Crystal & System & Theory & Remark & Result \\
\hline
F diffusion along the Σ9 (221)[1$\bar{1}$0] STGB in fcc Rh & - & r²SCAN & this method missed its lab check & substitutional fluorine energy relative to the most stable fluorine state there 0.00 eV; relative energy of the substitutional F–vacancy pair on Rh sites, referenced to the most stable F state there 0.93 eV; ΔE(F_i) relative to the most stable F state there 0.46 eV \\
F diffusion in bulk hcp Ru & - & RPBE & the same calculation in r2SCAN missed its lab check & substitutional fluorine energy relative to the most stable fluorine state there 0.00 eV; ΔE(F_i) relative to the most stable F state there 1.50 eV \\
intergranular fluorine diffusion along the Σ3(111)[1$\bar{1}$0] symmetrical tilt boundary in fcc iridium & - & r²SCAN & this method missed its lab check & substitutional fluorine energy relative to the most stable fluorine state there 0.00 eV; relative energy of the substitutional F–vacancy pair on Ir sites, referenced to the most stable F state there 0.10 eV; ΔE(F_i) relative to the most stable F state there 2.35 eV \\
F diffusion along the Σ17 (530)[001] symmetric tilt grain boundary in bcc W & - & RPBE & the same calculation in r2SCAN missed its lab check & substitutional fluorine energy relative to the most stable fluorine state there 0.00 eV; ΔE(F_i) relative to the most stable F state there 0.07 eV \\
F diffusion along the coincidence-site-lattice interface between Cu(111) and Ru(0001) & CSL-type match of 13:12 surface cells, in-plane rotation 16.1°, Ru strain -2.7% and -2.7% & RPBE & the same calculation in r2SCAN missed its lab check; an idealized interface & substitutional fluorine energy relative to the most stable fluorine state there 0.00 eV; relative energy of the substitutional F–vacancy pair on Cu sites, referenced to the most stable F state there 0.48 eV; ΔE(F_i) relative to the most stable F state there 0.68 eV \\